Ca3BN3 (P4/mmm) was studied in r2SCAN+rVV10, where its total magnetic moment per atom equals 0.00 μB/atom.

YRuGa3 (Pm-3m) was studied in r2SCAN+rVV10, where its total magnetic moment per atom equals 0.00 μB/atom.

YCu18Sc17O36 (P-3m1) was studied in r2SCANh, where its total magnetic moment per atom equals 0.00 μB/atom.

Within r2SCAN, Hf2Mo3Si4 (P41212) is found to have a total magnetic moment per atom of 0.00 μB/atom.

Within r2SCAN+U, RbCrF4 (P4/mbm) is found to have a total magnetic moment per atom of 0.00 μB/atom.

Within PBEsol, La8Ge5Bi (I-4) is found to have a total magnetic moment per atom of 0.00 μB/atom.

Nb5S8 (P312) was studied in r2SCAN+rVV10 (remark: the magnetic order is undecided), where its total magnetic moment per atom equals 0.03 μB/atom.

Mg7Hg8RhO16 (C2/m) was studied in r2SCANh, where its total magnetic moment per atom equals 0.02 μB/atom.